First-principles data

Task: estimate the HSE06 result for trigonal BiGaKH in P3m1.
Answer: calculated band gap 0.40 eV

Task: estimate the LDA result for monoclinic C5H4N2Se2 in P2_1/m ((010) biaxial strain, ε = +1%).
Answer: calculated band gap 0.00 eV

Task: estimate the PBEsol result for orthorhombic HfBa2OS3 in Immm ((001) biaxial strain, ε = -1%).
Answer: calculated band gap 1.54 eV

Task: estimate the r2SCAN result for monoclinic Ga2Ti5 in C2/m.
Answer: calculated band gap 0.00 eV

Q: What does HSE06 give for CaSb in P63/mmc?
A: The calculated band gap is 0.00 eV.

Q: What does PBEsol give for monoclinic ordered CaMgSi0.5Ge0.5 in P2_1/m?
A: The calculated band gap is 0.00 eV.

Task: estimate the BEEF-vdW result for rhombohedral ordered Cd0.4Hg0.6Se in R3m.
Answer: calculated band gap 0.00 eV

Task: estimate the BEEF-vdW result for orthorhombic ordered MgPt2Al0.5Ga1.5 in Pmm2.
Answer: calculated band gap 0.00 eV